At the r²SCAN+rVV10 level, the band of the O-H stretch of OH bonded to Si (one mode per cell) at the reacting site after the step O-H* + HfCl4 → O-HfCl3* + HCl on OH/H-terminated Si(100)-(2×1) (one of each per dimer, all OH on the same side of the dimer row) (computational cell 1.2 nm² in area) (remark: not checked against measurements; this method's intensities are noisy on Si and Ge, and weak ones by twofold or more; the product may have lower forms) shows an IR band intensity per simulation cell (electric field along the surface normal) of 25 km/mol. At the PBEsol level, the band of the scissor of NH2 bonded to Si (one mode per cell) at the reacting site after the step N-H* + SiMe3Cl → N-SiMe3* + HCl on β-Si3N4(0001) functionalized with NH2 at 6.0/nm² and NH at 6.0/nm² (computational cell 1.5 nm² in area) (remark: not checked against measurements; the product may have lower forms) shows an IR band intensity per simulation cell (electric field along the surface normal) of 18 km/mol. At the PBEsol level, the band of the O-Si stretch of SiH2 bonded to Cl and O (one mode per cell) at the reacting site after the step O-H* + SiH2Cl2 → O-SiH2Cl* + HCl on hydroxyl-covered (0001) face of alpha-Al2O3 with 15.3 bridged OH groups/nm² (computational cell 1.4 nm² in area) (remark: not checked against measurements; the product may have lower forms; rough, from few k-points) shows a total in-plane IR intensity per cell (both components added) of 11 km/mol. At the PBEsol level, the band of the Si-Si stretch of SiH3 bonded to Si (mixed with the motion of the slab's own bonds; 2 modes per cell) at the reacting site after the step Si2H6(g) → SiH3* + SiH3* (at the two atoms of one dimer (bare Si and bare Si)) on 2×1 Si0.25Ge0.75(001) with an adlayer of hydrogen everywhere but the reacting site (computational cell 2.5 nm² in area) (remark: not checked against measurements; the product may have lower forms; rough, from few k-points) shows a total in-plane IR intensity per cell (both components added) of 4.7 km/mol. According to PBEsol, the band of the Ge-H stretch of GeH bonded to three Ge (4 modes per cell) on Ge(100)-(2×1), with one OH and one H on each dimer, and every OH on the same side of the row (1.3 nm² cell) (remark: not checked against measurements) has an IR band intensity per simulation cell (electric field along the surface normal) of 69 km/mol. According to PBEsol, the band of the Si-O stretch of OH bonded to Si (mixed with the motion of the slab's own bonds; the lower in wavenumber of 2 such; one mode per cell) at the reacting site after the step O-H* + SiMe3(NMe2) → O-SiMe2(NMe2)* + CH4 on amorphous SiO2 with a surface OH density of 4.1 nm⁻² (computational cell 1.5 nm² in area) (remark: not checked against measurements; one small patch, and a learned potential made the glass; the product may have lower forms) has an IR band intensity per simulation cell (electric field along the surface normal) of 0.3 km/mol. At the rev-vdW-DF2 level, the band of the rock of CH3 bonded to Si (mixed with the antisymmetric Si-C stretch of CH3 bonded to Si; the 3rd highest in wavenumber of 3 such; 3 modes per cell) at the reacting site after the step SiMe3(NMe2) → SiMe3* + NMe2* on bare monoclinic HfO2(-111) (1.3 nm² cell) (remark: not checked against measurements; the product may have lower forms) shows an IR band intensity per simulation cell (electric field along the surface normal) of 0.3 km/mol. According to PBEsol, the band of the rock of CH2 bonded to C and N (mixed with the rock of CH3 bonded to C; the lower in wavenumber of 2 such; one mode per cell) at the reacting site after the step N-H* + Hf(NEtMe)4 → N-Hf(NEtMe)3* + HNEtMe on AlN(10-10) passivated with one NH2 group on every outermost Al and one H atom on every outermost N (computational cell 0.9 nm² in area) (remark: not checked against measurements; the product may have lower forms) has an IR band intensity per simulation cell (electric field along the surface normal) of 5.6 km/mol. According to PBEsol, the band of the skeletal bend at C bonded to two C and N (mixed with the skeletal bend at CH bonded to two C and Ru; the 2nd highest in wavenumber of 3 such; one mode per cell) at the reacting site after the step aniline → NHPh* + H* (aniline dissociates at a bond to H) on pristine Ru(0001) slab (computational cell 1.0 nm² in area) (remark: not checked against measurements; the product may have lower forms) has an IR band intensity per simulation cell (electric field along the surface normal) of 0.2 km/mol. At the r²SCAN+rVV10 level, the band of the O-H stretch of OH bonded to three Zn (3 modes per cell) at the reacting site before the step O-H* + MoO2Cl2 → O-MoO2Cl* + HCl on hydroxylated w-ZnO(0001) with a bridging OH density of 5.6 nm⁻² (computational cell 1.1 nm² in area) (remark: not checked against measurements; the slab has an unscreened polarization field) shows an IR band intensity per simulation cell (electric field along the surface normal) of 5.3 km/mol. According to rev-vdW-DF2, the band of the Ga-H stretch of GaH bonded to three N (one mode per cell) at the reacting site before the step H* + H* → H2(g) (at two bonded surface atoms (Ga-H and N-H)) on otherwise clean GaN(10-10) (computational cell 1.3 nm² in area) (remark: not checked against measurements) has an IR band intensity per simulation cell (electric field along the surface normal) of 48 km/mol. According to r²SCAN+rVV10, the band of the symmetric Si-C stretch of CH3 bonded to Si (one mode per cell) at the reacting site after the step O-H* + SiMe3(NMe2) → O-SiMe3* + HNMe2 on hydroxylated MgO(111), with 13.1 bridging OH per nm² (computational cell 0.9 nm² in area) (remark: not checked against measurements; the product may have lower forms) has an IR band intensity per simulation cell (electric field along the surface normal) of 2.2 km/mol. At the PBEsol level, the band of the skeletal bend at Zr bonded to seven O (mixed with the skeletal bend at Mo bonded to Cl and four O; 3 modes per cell) at the reacting site after the step O-H* + MoO2Cl2 → O-MoO2Cl* + HCl on hydroxylated (-111) surface of monoclinic ZrO2 with 4.5 bridging OH groups per nm² (computational cell 1.3 nm² in area) (remark: not checked against measurements; the product may have lower forms; less sure, as it couples to atoms that were held; rough, from few k-points) shows a total in-plane IR intensity per cell (both components added) of 310 km/mol.